DFT results

formula  symmetry  method  result
CeCd3P3  P63/mmc  r²SCAN  electron mass (in the ab plane) 6.5 m_e; electron mass (along c) 17 m_e
SrPdRhO6  P312  r²SCAN  electron mass (in the ab plane) 10 m_e
C8H8O5  P-1  r²SCAN+rVV10  electron mass (at 8° from [111]) 3.9 m_e; electron mass (at 18° from b) 4.8 m_e; electron mass (at 12° from [10−1]) 23 m_e
SrAlSbO5  C2/c  r²SCAN  electron mass (at 13° from c) 0.42 m_e; electron mass (along b) 0.45 m_e; electron mass (at 13° from the normal to the bc plane) 0.46 m_e
C19H15NOS2  P21  r²SCAN+rVV10  electron mass (along b) 3.2 m_e; electron mass (at 18° from [101]) 3.6 m_e; electron mass (at 3° from [10−1]) 10 m_e
TlCdCoCl5  C2/c  r²SCAN+U+rVV10  electron mass (at 5° from c) 5.4 m_e; electron mass (along b) 11 m_e; electron mass (at 5° from the normal to the bc plane) 25 m_e
C6H4CdNO5P  P21/c  r²SCAN+rVV10  electron mass (along c) 4.6 m_e; electron mass (along b) 5.0 m_e; electron mass (normal to the bc plane) 39 m_e
cesium tetrathiotungstate  Pnma  r²SCAN+rVV10  electron mass (along b) 1.1 m_e; electron mass (along a) 1.8 m_e; electron mass (along c) 2.4 m_e